Simulation summary

Within AMSET without the carriers' screening of phonons (r²SCAN's bands fitted to HSE06's, with spin-orbit coupling), the bismuth indium oxide BiInO₃ (Pna2₁, no. 33) is found to have a μn at 900 K from AMSET of 1 cm²/(V s), a (S²σ)_max (n-type, T = 900 K, AMSET) of 2.1 μW/(cm K²), an AMSET-predicted Seebeck coefficient α at 900 K for 10¹⁹ cm⁻³ electron doping of -546 μV/K, a maximum figure of merit zT under electron doping at 900 K using an assumed lattice thermal conductivity of 0.18, an electron mobility μe at 900 K along the second-highest-mobility axis (AMSET) of 1 cm²/(V s) and a polar optical phonon scattering rate of electrons in the pure crystal at 900 K of 841.0 per ps.
Hg1 N1 O3 (P2₁, no. 4) was studied in rev-vdW-DF2, where its crystallographic density Dx equals 5.58 g/cm3 and its decomposition energy ΔEd (compound minus competing phases) equals 5 meV atom⁻¹.
Within hybrid DFT (HSE06), O4 Sc1 Y1 (Cm, no. 8) is found to have a theoretical minimum direct band gap of 5.58 eV, a theoretical band-gap energy (incl. SOC) of 5.37 eV, a crystallographic density Dx of 4.70 g/cm3 and a decomposition energy ΔEd (compound minus competing phases) of 102 meV atom⁻¹.
Within r²SCAN with independent particles and HSE06's gap, at long wavelengths, the magnesium zinc sulfide MgZnS₂ (P4̄m2, no. 115) is found to have an IPA birefringence Δn(0) in the static limit of 0.013 and an index of refraction n(λ → ∞) at the independent-particle level of 2.12.
Within r²SCAN, with independent particles, the Ca-Mg-Cu compound CaMg₈Cu₄ (I4/mmm, no. 139) is found to have a thin-film extinction coefficient (k) at λ = 193 nm of 1.53 and a film n at 193 nm of 0.47.
Within DFT (r2SCAN), the Ba-Pt-Zn compound Ba₂PtZn (Amm2, no. 38) is found to have an incompressibility of 22 GPa.
Within r²SCAN0, tetragonal double perovskite Ba₂YTaO₆ is found to have an ion-clamped dielectric constant of 3.88, a lowest zone-centre optical mode frequency of 27 cm^-1 and a highest phonon frequency at Γ with the non-analytical term correction of 846 cm^-1.
the Cu-Al compound Cu₇Al (Fm3̄m, no. 225) was studied in DFT (r2SCAN), where its minimum over directions of the phonon-limited resistivity ρ at 300 K (r2SCAN, with SOC correction if any) equals 3.53 uOhm cm.